{"formula": "Au5 Mg1 Zn2", "sg": "No. 42", "xc": "r2SCAN", "Mg-site Vzz [×10²¹ V/m²]": -0.18, "ηQ(Mg)": 0.60, "unsigned quadrupole coupling constant (QCC) of Mg [MHz]": 0.869, "frequency of the uppermost Mg NQR line [MHz]": 0.246, "Zn-site Vzz [×10²¹ V/m²]": 0.93, "ηQ(Zn)": 0.13}
{"formula": "ordered Mg0.4Zn0.6", "sg": "No. 43", "xc": "r2SCAN", "Mg-site Vzz [×10²¹ V/m²]": 0.64, "ηQ(Mg)": 0.63, "unsigned quadrupole coupling constant (QCC) of Mg [MHz]": 3.10, "frequency of the uppermost Mg NQR line [MHz]": 0.871}
{"formula": "O7 Sc1 Si2 Y1", "sg": "No. 5", "xc": "r2SCAN", "Y-site Vzz [×10²¹ V/m²]": 13.4, "ηQ(Y)": 0.56, "Sc-site Vzz [×10²¹ V/m²]": -2.80, "ηQ(Sc)": 0.81, "unsigned quadrupole coupling constant (QCC) of Sc [MHz]": 14.9, "frequency of the uppermost Sc NQR line [MHz]": 2.96}
{"formula": "Bi2 Na1 O11 Sb3", "sg": "No. 201", "xc": "r2SCAN", "Na-site Vzz [×10²¹ V/m²]": -0.70, "ηQ(Na)": 0.00, "unsigned quadrupole coupling constant (QCC) of Na [MHz]": 1.75, "frequency of the uppermost Na NQR line [MHz]": 0.875, "Bi-site Vzz [×10²¹ V/m²]": -72.2, "ηQ(Bi)": 0.00}
{"formula": "Sc4HfAl5", "sg": "P4/mmm", "xc": "r2SCAN", "Hf-site Vzz [×10²¹ V/m²]": 11.5, "ηQ(Hf)": 0.00, "unsigned quadrupole coupling constant (QCC) of Hf [MHz]": 939, "frequency of the uppermost Hf NQR line [MHz]": 201}
{"formula": "orthorhombic Ag8SiS6", "xc": "r2SCAN", "Si-site Vzz [×10²¹ V/m²]": 0.59, "ηQ(Si)": 0.53}
{"formula": "RbSrVBr6", "sg": "P-31c", "xc": "r2SCAN+U+rVV10", "Br-site Vzz [×10²¹ V/m²]": 19.4, "ηQ(Br)": 0.39, "unsigned quadrupole coupling constant (QCC) of Br [MHz]": 145, "frequency of the uppermost Br NQR line [MHz]": 74.2}
{"formula": "C14H14N8NiO2", "sg": "No. 14", "xc": "r2SCAN+rVV10", "Ni-site Vzz [×10²¹ V/m²]": -2.57, "ηQ(Ni)": 0.12, "unsigned quadrupole coupling constant (QCC) of Ni [MHz]": 10.1, "frequency of the uppermost Ni NQR line [MHz]": 5.05, "O-site Vzz [×10²¹ V/m²]": -18.4, "ηQ(O)": 0.33}
{"formula": "K1 Se4 Sr1 Ta1", "sg": "No. 11", "xc": "r2SCAN+rVV10", "K-site Vzz [×10²¹ V/m²]": -0.41, "ηQ(K)": 0.25, "unsigned quadrupole coupling constant (QCC) of K [MHz]": 0.591, "frequency of the uppermost K NQR line [MHz]": 0.299, "Sr-site Vzz [×10²¹ V/m²]": 3.75, "ηQ(Sr)": 0.49}
{"formula": "Ac1 Cl6 Cs2 Tl1", "sg": "No. 14", "xc": "r2SCAN+rVV10", "Ac-site Vzz [×10²¹ V/m²]": 3.06, "ηQ(Ac)": 0.47}
{"formula": "Al1 Au3 Cu2", "sg": "No. 65", "xc": "r2SCAN", "Al-site Vzz [×10²¹ V/m²]": -0.19, "ηQ(Al)": 0.74, "unsigned quadrupole coupling constant (QCC) of Al [MHz]": 0.666, "frequency of the uppermost Al NQR line [MHz]": 0.184}
{"formula": "YInTe2", "sg": "R3m", "xc": "r2SCAN+rVV10", "Y-site Vzz [×10²¹ V/m²]": -0.71, "ηQ(Y)": 0.00, "In-site Vzz [×10²¹ V/m²]": -2.78, "ηQ(In)": 0.00, "unsigned quadrupole coupling constant (QCC) of In [MHz]": 51.8, "frequency of the uppermost In NQR line [MHz]": 8.64}
{"formula": "As2 Zr1", "sg": "No. 62", "xc": "r2SCAN", "Zr-site Vzz [×10²¹ V/m²]": -1.84, "ηQ(Zr)": 0.66, "unsigned quadrupole coupling constant (QCC) of Zr [MHz]": 7.83, "frequency of the uppermost Zr NQR line [MHz]": 2.19}
{"formula": "Ca1 In2 Te4", "sg": "No. 97", "xc": "r2SCAN+rVV10", "Ca-site Vzz [×10²¹ V/m²]": 0.24, "ηQ(Ca)": 0.00, "unsigned quadrupole coupling constant (QCC) of Ca [MHz]": 0.240, "frequency of the uppermost Ca NQR line [MHz]": 0.051, "In-site Vzz [×10²¹ V/m²]": 1.88, "ηQ(In)": 0.28}
{"formula": "ZnFeSnO4", "sg": "P4122", "xc": "r2SCAN+U", "Zn-site Vzz [×10²¹ V/m²]": 2.12, "ηQ(Zn)": 0.82, "unsigned quadrupole coupling constant (QCC) of Zn [MHz]": 6.24, "frequency of the uppermost Zn NQR line [MHz]": 1.70, "Fe-site Vzz [×10²¹ V/m²]": 18.6, "ηQ(Fe)": 0.41}
{"formula": "K1 Nb1 O4 Tl2", "sg": "No. 31", "xc": "r2SCAN+rVV10", "K-site Vzz [×10²¹ V/m²]": 3.17, "ηQ(K)": 0.88, "unsigned quadrupole coupling constant (QCC) of K [MHz]": 4.63, "frequency of the uppermost K NQR line [MHz]": 2.59, "Tl-site Vzz [×10²¹ V/m²]": -17.4, "ηQ(Tl)": 0.52}
{"formula": "Hf1 N6 Zr5", "sg": "No. 12", "xc": "r2SCAN", "Hf-site Vzz [×10²¹ V/m²]": 0.36, "ηQ(Hf)": 0.16, "unsigned quadrupole coupling constant (QCC) of Hf [MHz]": 29.4, "frequency of the uppermost Hf NQR line [MHz]": 6.28}
{"formula": "B2 V1 W2", "sg": "No. 127", "xc": "r2SCAN", "B-site Vzz [×10²¹ V/m²]": 0.24, "ηQ(B)": 0.11, "unsigned quadrupole coupling constant (QCC) of B [MHz]": 0.239, "frequency of the uppermost B NQR line [MHz]": 0.120}
{"formula": "O12 Te1 Tl6", "sg": "No. 148", "xc": "r2SCAN", "Tl-site Vzz [×10²¹ V/m²]": -32.2, "ηQ(Tl)": 0.22, "Te-site Vzz [×10²¹ V/m²]": 1.33, "ηQ(Te)": 0.00}
{"formula": "Ni6In2AlSn3", "sg": "Pmm2", "xc": "r2SCAN", "Al-site Vzz [×10²¹ V/m²]": -3.34, "ηQ(Al)": 0.03, "unsigned quadrupole coupling constant (QCC) of Al [MHz]": 11.8, "frequency of the uppermost Al NQR line [MHz]": 3.55}
{"formula": "La4Mn3Sb8", "sg": "I-42m", "xc": "r2SCAN+rVV10", "La-site Vzz [×10²¹ V/m²]": -2.00, "ηQ(La)": 0.74, "unsigned quadrupole coupling constant (QCC) of La [MHz]": 9.94, "frequency of the uppermost La NQR line [MHz]": 2.01}
{"formula": "Ba2 K3 Np1 Se6", "sg": "No. 12", "xc": "r2SCAN+rVV10", "Ba-site Vzz [×10²¹ V/m²]": 5.44, "ηQ(Ba)": 0.04, "unsigned quadrupole coupling constant (QCC) of Ba [MHz]": 31.1, "frequency of the uppermost Ba NQR line [MHz]": 15.5}
{"formula": "Hf1 O3 Yb1", "sg": "No. 62", "xc": "r2SCAN", "Hf-site Vzz [×10²¹ V/m²]": 5.62, "ηQ(Hf)": 0.86, "unsigned quadrupole coupling constant (QCC) of Hf [MHz]": 458, "frequency of the uppermost Hf NQR line [MHz]": 90.3}
{"formula": "F6 Fe1 In1", "sg": "No. 148", "xc": "r2SCAN+U", "F-site Vzz [×10²¹ V/m²]": 11.5, "ηQ(F)": 0.24}
{"formula": "Nb2CP MAX phase", "xc": "r2SCAN", "Nb-site Vzz [×10²¹ V/m²]": 0.41, "ηQ(Nb)": 0.00, "unsigned quadrupole coupling constant (QCC) of Nb [MHz]": 3.16, "frequency of the uppermost Nb NQR line [MHz]": 0.526, "C-site Vzz [×10²¹ V/m²]": 0.36, "ηQ(C)": 0.00}
{"formula": "As1 In1 Sr1", "sg": "No. 156", "xc": "r2SCAN+rVV10", "Sr-site Vzz [×10²¹ V/m²]": 1.97, "ηQ(Sr)": 0.00, "unsigned quadrupole coupling constant (QCC) of Sr [MHz]": 14.5, "frequency of the uppermost Sr NQR line [MHz]": 2.42, "In-site Vzz [×10²¹ V/m²]": -11.9, "ηQ(In)": 0.00}
{"formula": "K4CaPu3O12", "sg": "Im-3m", "xc": "r2SCAN+U", "K-site Vzz [×10²¹ V/m²]": 1.16, "ηQ(K)": 0.49, "unsigned quadrupole coupling constant (QCC) of K [MHz]": 1.70, "frequency of the uppermost K NQR line [MHz]": 0.881, "Ca-site Vzz [×10²¹ V/m²]": -0.036, "ηQ(Ca)": 0.00}
{"formula": "Cl6 Cs2 In1 Mn1", "sg": "No. 166", "xc": "r2SCAN+U+rVV10", "Mn-site Vzz [×10²¹ V/m²]": 2.30, "ηQ(Mn)": 0.00, "unsigned quadrupole coupling constant (QCC) of Mn [MHz]": 18.4, "frequency of the uppermost Mn NQR line [MHz]": 5.51}
{"formula": "Br6 Co1 Cs2 Pb1", "sg": "No. 12", "xc": "r2SCAN+U+rVV10", "Co-site Vzz [×10²¹ V/m²]": 7.77, "ηQ(Co)": 0.07, "unsigned quadrupole coupling constant (QCC) of Co [MHz]": 78.9, "frequency of the uppermost Co NQR line [MHz]": 16.9}
{"formula": "In2 Mg1 Sr3", "sg": "No. 123", "xc": "r2SCAN", "Mg-site Vzz [×10²¹ V/m²]": 0.32, "ηQ(Mg)": 0.00, "unsigned quadrupole coupling constant (QCC) of Mg [MHz]": 1.52, "frequency of the uppermost Mg NQR line [MHz]": 0.456, "In-site Vzz [×10²¹ V/m²]": -1.32, "ηQ(In)": 0.00}
{"formula": "Cu1 Se5 Sr2 Ti1", "sg": "No. 36", "xc": "r2SCAN", "Cu-site Vzz [×10²¹ V/m²]": -1.91, "ηQ(Cu)": 0.86, "unsigned quadrupole coupling constant (QCC) of Cu [MHz]": 10.1, "frequency of the uppermost Cu NQR line [MHz]": 5.66, "Ti-site Vzz [×10²¹ V/m²]": -3.61, "ηQ(Ti)": 0.18}
{"formula": "ScFeCoP2", "sg": "I-4m2", "xc": "r2SCAN", "Sc-site Vzz [×10²¹ V/m²]": -1.00, "ηQ(Sc)": 0.00, "unsigned quadrupole coupling constant (QCC) of Sc [MHz]": 5.29, "frequency of the uppermost Sc NQR line [MHz]": 1.13, "Fe-site Vzz [×10²¹ V/m²]": -1.55, "ηQ(Fe)": 0.00}